| Crystal | Space group | Functional | Result |
|---|---|---|---|
| ScRhF₆ | R3̄, no. 148 | r2SCAN meta-GGA | bulk modulus 27 GPa |
| Mn | Cmcm, no. 63 | r2SCAN meta-GGA | magnetic moment 0.00 μB per atom |
| CsOH | Cmc2₁, no. 36 | HSE06 hybrid DFT | calculated band gap 5.55 eV |
| Sc4Fe5Co3 | P2 | GGA-PBE | magnetic moment 0.99 μB per atom |
| MnSb₂Se₄ | P3̄m1, no. 164 | r2SCAN+rVV10 | magnetic moment 0.00 μB per atom |
| Ta₃CN | P6₃mc, no. 186 | r2SCAN meta-GGA | volume 12.4 Å³ per atom |
| SrLaMn2O6 | R32 | r2SCAN meta-GGA | largest atomic moment 2.97 μB; magnetisation 0.71 T; size of the spin polarisation at Fermi level 100 %; lead of parallel spins over the best other order 16.6 meV per magnetic atom |
| KMnO4 | Pnma | r2SCAN meta-GGA | calculated least direct gap 2.27 eV |
| MgTi₂H₇ | Immm, no. 71 | r2SCAN meta-GGA | formation energy -0.32 eV per atom |
| Li4Mn2As3 | Imm2 | r2SCAN meta-GGA | largest atomic moment 4.13 μB; magnetisation 0.64 T; size of the spin polarisation at Fermi level 100 %; lead of parallel spins over the best other order 30.4 meV per magnetic atom |
| CaFeO₂Cl | C2/m, no. 12 | r2SCAN meta-GGA | formation energy -2.35 eV per atom |
| Ca₂NiRhO₆ | P2₁/c, no. 14 | r2SCAN meta-GGA | formation energy -1.87 eV per atom |